Calculated properties

crystal & system & theory & remark & core-level Hf 4f7/2 binding-energy shift (relative to Hf bonded to 4 Cl in gaseous HfCl4) [eV] & initial-state part of the Hf 4f7/2 shift (relative to Hf bonded to 4 Cl in gaseous HfCl4) [eV] & final-state (screening) part of the Hf 4f7/2 shift (relative to Hf bonded to 4 Cl in gaseous HfCl4) [eV] \\
\hline
hydroxyl-covered monoclinic HfO$_{2}$($\bar{1}$11) with OH densities of 2.3 nm⁻² (terminal) and 2.3 nm⁻² (bridging) & Hf atom (in H2HfO2; bonded to 2 O, and to 2 O of the surface) of the adsorbed product of the step O-H* + O-Hf(OH)3* → (O)2Hf(OH)2* + H2O (earlier: HfCl4 binds at O-H and loses Cl as HCl, then H2O replaces the grafted group's Cl with OH, releasing HCl (three times)), at a coverage of 0.76/nm² & r2SCAN ΔSCF on r2SCAN+rVV10 geometries & not checked against measurements; the product may have lower forms; less sure for a transition metal in a compound & -2.65 & -1.90 & -0.75 \\